Simulation summary

RPBE on r²SCAN geometries predicts that Y solute in Os (osmium) (space group P63/mmc) (remark: the same calculation in r2SCAN missed its lab check on differences between solutes) has an equilibrium activation energy for diffusion by the vacancy mechanism, relative to its most stable site of 5.04 eV.